Simulation summary

Formula & Symmetry & Case & Method & Remark & Result \\
\hline
Ga5AlN3As3 & P31m & (10-10) surface, 10.7 Å film & r2SCAN & - & surface energy γ -0.17 J/m² \\
SrIrCoO$_6$ & P312 & (11$\bar{2}$0) slab, 10.1-Å-thick slab & r2SCAN & doubtful & ionization potential 6.19 eV \\
AgCd$_2$AlTe$_4$ & I$\bar{4}$2m & bismuth atom occupying a tellurium lattice site (Bi$_{\mathrm{Te}}$), 1/16 substitution & r2SCAN & - & calculated largest E$_g$ near the Fermi energy 0.708 eV; calculated energy gap between occupied and unoccupied states 0.000 eV \\
ferric oxide & R$\bar{3}$c & bromine atom occupying an oxygen lattice site (Br$_{\mathrm{O}}$), 1/24 substitution & r2SCAN+rVV10 & doubtful & ΔE$_{sub}$ 3.75 eV \\
CuAgK2Te2 & #187 & barium atom occupying a potassium lattice site, 1 in 8 & r2SCAN & doubtful & ΔE$_{sub}$ -0.22 eV \\
La$_2$Sb & Pnma & (0 1 0) slab, 10.1-Å-thick slab & HSE06 & - & average DOS within approximately ±0.2 eV of the Fermi level 0.906 states/eV per atom \\
In$_4$Ga$_4$Se$_7$Te & P1 & - & LDA & - & calculated largest E$_g$ near the Fermi energy 0.231 eV; calculated energy gap between occupied and unoccupied states 0.231 eV \\
LiVTiSe$_4$ & Cm & - & r2SCAN & - & average DOS within approximately ±0.2 eV of the Fermi level 0.262 states/eV per atom; spin polarisation in the vicinity of the Fermi level 77.20 %; maximum local spin moment 1.766 Bohr magnetons \\
Hg$_3$Zn$_2$Te$_5$ & I$\bar{4}$m2 & (1 0 0) slab, 8.9-Å-thick slab & HSE06 & - & average nearest-neighbour interatomic distance 2.689 Å; film thickness measured between the outermost atomic centers 7.337 Å; closest atom–atom distance 2.607 Å \\
Mg4GaSn3 & P4/mmm & neutral Sn interstitial, 32-atom cell, from the pure elements & r2SCAN & - & formation energy E$_f$ 0.84 eV \\
Ca$_2$Sc$_2$AlSe$_6$ & C2/m & - & r2SCAN & - & formation energy from the elements -1.82 eV/atom \\
cubic BaFeO$_3$ & - & arsenic atom occupying an iron lattice site (As$_{\mathrm{Fe}}$), 1/7 substitution & PBEsol & - & ΔE$_{sub}$ -0.02 eV \\
Na$_2$Mn$_3$Cl$_8$ & R$\bar{3}$m & fluorine atom occupying a chlorine lattice site (F$_{\mathrm{Cl}}$) (3-fold site), 1/16 substitution & HLE17 & - & total spin moment m$_s$ of the cell 29.96 Bohr magnetons; maximum local spin moment 4.637 Bohr magnetons \\
Hf2TiC2 & C2/m & (100) surface, 9.5 Å film & HSE06 & - & average DOS within approximately ±0.2 eV of the Fermi level 0.410 states/eV per atom \\
LiInRh$_4$O$_8$ & F$\bar{4}$3m & neutral interstitial hydrogen atom (H$_{\mathrm{i}}$), 28-atom supercell, referenced to the pure elements & HSE06 & doubtful: it includes the strain energy of another functional's geometry & formation energy E$_f$ 1.42 eV \\
AgAuSn2Sb2 & P-4m2 & - & LDA & doubtful: it includes the strain energy of another functional's geometry & excess enthalpy over a mechanical mixture of F$\bar{4}$3m AgSnSb and F$\bar{4}$3m AuSnSb 1.399 meV per atom \\